First-principles data

Within LAK, SnHfTeS₃ (space group Pm) (remark: doubtful: it includes the strain energy of another functional's geometry) is found to have a HfSnS₄–HfSnTe₄ mixing energy (P2/m endmembers as reference) of 5.838 meV atom⁻¹.